Formula	Space group	Case	Method	Remark	Result
SnGe14Si	R3m, no. 160	-	HSE06	-	calculated E_LUMO − E_HOMO 0.151 eV
Fe3IrSi4	R3	-	r2SCAN+rVV10	-	density of states N(E) averaged over approximately E_F ± 0.4 eV 0.492 states/eV per atom; spin polarisation of the electronic states near the Fermi level -57.79 %; largest on-site spin moment 1.237 μB
Cs3Rb3Bi2	-	(11-20)-oriented film, thickness ≈ 10 Å	r2SCAN	-	IP 2.38 eV
MnNi2Al3	P4/mmm, no. 123	Tl-on-Al substitution (TlAl) (13-fold site), on 1 of 12 sublattice sites	PBEsol	-	density of states N(E) averaged over approximately E_F ± 0.4 eV 0.485 states/eV per atom; spin polarisation of the electronic states near the Fermi level -10.84 %; total spin moment m_s of the cell 8.579 μB; largest on-site spin moment 2.236 μB
Ti15Te11Br	Cm, no. 8	-	PBEsol	-	density of states N(E) averaged over approximately E_F ± 0.4 eV 0.794 states/eV per atom
Ca2SrFeO6	I4/m, no. 87	-	r2SCAN	doubtful	magnetic moment per atom 0.40 μB per atom
MgAgZn	P-6m2	Cd substituting for Zn, 1 in 12	BEEF-vdW	-	density of states N(E) averaged over approximately E_F ± 0.4 eV 0.270 states/eV per atom
Zn5SeTe4	I-4, no. 82	-	GW (G0W0@HSE06)	-	calculated energy gap 2.67 eV